interstitial N at the Σ5 (310)[001] symmetric tilt grain boundary in θ-CuAl2, 2.2 solute atoms per nm² / LAK + Landauer transport (remark: the same calculation in r2SCAN missed its lab check on pure metals' clean boundaries; may include another fault beside the boundary; may not be converged) / RA_doped − RA_clean: 0.355 fΩ m² / specific resistance: 0.879 fΩ m² / mean probability of electron backscattering at the interface: 44.4 % / area-normalised Landauer conductance, G/A: 0.5049 ×10¹⁵ S/m²
Sn at the (11-23)[1-100] symmetric tilt grain boundary in hcp Ru, substituting for Ru, 3.63 solute atoms per nm² / PBEsol + Landauer transport (remark: the same calculation in r2SCAN missed its lab check on pure metals' clean boundaries; may not be converged) / RA_doped − RA_clean: 0.040 fΩ m² / specific resistance: 0.688 fΩ m² / mean probability of electron backscattering at the interface: 54.4 % / area-normalised Landauer conductance, G/A: 0.7900 ×10¹⁵ S/m²
W at the Σ3 (112) symmetric tilt boundary with a [11̄0] tilt axis in fcc rhodium, sitting substitutionally on Rh positions, solute excess counted as 5.65 solute atoms per nm² / r2SCAN + Landauer transport (remark: this method missed its lab check on pure metals' clean boundaries; the solute hardly binds there; the solute's site lies off the boundary plane; may not be converged) / RA_doped − RA_clean: 0.214 fΩ m² / specific resistance: 0.582 fΩ m² / mean probability of electron backscattering at the interface: 57.4 % / area-normalised Landauer conductance, G/A: 0.9867 ×10¹⁵ S/m²
S at the Σ5 (210)[001] symmetric tilt grain boundary in bcc W, substituting for W, 1.11 solute atoms per nm² / PBEsol+SOC + Landauer transport (remark: the same calculation in r2SCAN missed its lab check on pure metals' clean boundaries; may not be converged) / RA_doped − RA_clean: 0.020 fΩ m² / specific resistance: 1.61 fΩ m² / mean probability of electron backscattering at the interface: 56.0 % / area-normalised Landauer conductance, G/A: 0.3486 ×10¹⁵ S/m²
substitutional Sn (on Ti) at the (131) twin interface in Strukturbericht C54 TiSi₂, 1.37 solute atoms per square nanometre, a-axis shortest, c-axis longest / r2SCAN + Landauer transport (remark: this method missed its lab check on pure metals' clean boundaries; may not be converged) / RA_doped − RA_clean: 0.050 fΩ m² / specific resistance: 1.99 fΩ m² / mean probability of electron backscattering at the interface: 55.4 % / area-normalised Landauer conductance, G/A: 0.2786 ×10¹⁵ S/m²
fluorine at the symmetric [1̄11] tilt boundary Σ7 (321) of fcc iridium, sitting substitutionally on Ir positions, solute excess counted as 1.21 solute atoms per nm² / PBEsol + Landauer transport (remark: the same calculation in r2SCAN missed its lab check on pure metals' clean boundaries; may not be converged) / RA_doped − RA_clean: 0.016 fΩ m² / specific resistance: 0.740 fΩ m² / mean probability of electron backscattering at the interface: 59.9 % / area-normalised Landauer conductance, G/A: 0.8098 ×10¹⁵ S/m²
Al-site Si in the Σ5 (210)/[001] symmetric tilt GB of NiAl with the CsCl structure, solute coverage 5.45 atoms/nm² / LAK + Landauer transport (remark: the same calculation in r2SCAN missed its lab check on pure metals' clean boundaries; may not be converged) / RA_doped − RA_clean: 0.128 fΩ m² / specific resistance: 0.979 fΩ m² / mean probability of electron backscattering at the interface: 49.8 % / area-normalised Landauer conductance, G/A: 0.5089 ×10¹⁵ S/m²
Cu at the Σ5 (001) twist grain boundary in fcc Al, substituting for Al, 1.25 solute atoms per nm² / PBEsol + Landauer transport (remark: the same calculation in r2SCAN missed its lab check on pure metals' clean boundaries; the solute changed the boundary's structure; may not be converged) / RA_doped − RA_clean: 0.006 fΩ m² / specific resistance: 0.228 fΩ m² / mean probability of electron backscattering at the interface: 26.0 % / area-normalised Landauer conductance, G/A: 1.140 ×10¹⁵ S/m²
Σ9 (221)[11̄0] symmetric tilt grain boundary in fluorite CoSi₂ with Mn at the Si site, solute coverage 2.36 atoms/nm² / r2SCAN + Landauer transport (remark: this method missed its lab check on pure metals' clean boundaries; what a magnetic solute adds depends strongly on the functional; may not be converged) / RA_doped − RA_clean: 1.26 fΩ m² / specific resistance: 3.24 fΩ m² / mean probability of electron backscattering at the interface: 72.5 % / area-normalised Landauer conductance, G/A: 0.2236 ×10¹⁵ S/m²
CsCl-type RuAl Σ3 (111)[11̄0] symmetric tilt boundary with Mg replacing Al, solute coverage 6.49 atoms/nm² / PBEsol + Landauer transport (remark: the same calculation in r2SCAN missed its lab check on pure metals' clean boundaries; may not be converged) / RA_doped − RA_clean: -0.42 fΩ m² / specific resistance: 1.08 fΩ m² / mean probability of electron backscattering at the interface: 60.0 % / area-normalised Landauer conductance, G/A: 0.5549 ×10¹⁵ S/m²
Ru impurity in a Σ7 [1̄11](321) symmetric tilt boundary of BCC Mo, sitting substitutionally on Mo positions, solute excess counted as 5.38 solute atoms per nm² / LAK + Landauer transport (remark: the same calculation in r2SCAN missed its lab check on pure metals' clean boundaries; the solute changed the boundary's structure; may not be converged) / RA_doped − RA_clean: 0.13 fΩ m² / specific resistance: 0.932 fΩ m² / mean probability of electron backscattering at the interface: 51.7 % / area-normalised Landauer conductance, G/A: 0.5543 ×10¹⁵ S/m²
Ru substituting for Mo at the (112)[1-10] symmetric tilt grain boundary in C11b MoSi2, 4.89 solute atoms per nm² / LAK + Landauer transport (remark: the same calculation in r2SCAN missed its lab check on pure metals' clean boundaries; the functionals differ widely on the added resistance; may not be converged; sensitive to the cell, as the crystal has few channels) / RA_doped − RA_clean: 23.0 fΩ m² / specific resistance: 39.4 fΩ m² / mean probability of electron backscattering at the interface: 82.1 % / area-normalised Landauer conductance, G/A: 0.02085 ×10¹⁵ S/m²
N at the Σ17 (410) symmetric tilt grain boundary about [001] in fcc Cu, interstitial solute, areal density 3.79 nm⁻² / LAK + Landauer transport (remark: the same calculation in r2SCAN missed its lab check on pure metals' clean boundaries; may not be converged) / RA_doped − RA_clean: 0.537 fΩ m² / specific resistance: 0.670 fΩ m² / mean probability of electron backscattering at the interface: 43.2 % / area-normalised Landauer conductance, G/A: 0.6442 ×10¹⁵ S/m²
substitutional Mg on Al sites at the Σ5 (310)[001] STGB in L1₂ Al₃Sc, solute coverage 1.89 atoms/nm² / r2SCAN + Landauer transport (remark: this method missed its lab check on pure metals' clean boundaries; may not be converged) / RA_doped − RA_clean: 0 fΩ m² / specific resistance: 1.79 fΩ m² / mean probability of electron backscattering at the interface: 50.9 % / area-normalised Landauer conductance, G/A: 0.2840 ×10¹⁵ S/m²
twinned bicrystal of MnP-type NiSi with oxygen in the interstices of its (101) twin boundary, solute coverage 0.99 atoms/nm² / LAK + Landauer transport (remark: the same calculation in r2SCAN missed its lab check on pure metals' clean boundaries; a lower structure may exist; may not be converged) / RA_doped − RA_clean: 0.67 fΩ m² / specific resistance: 2.42 fΩ m²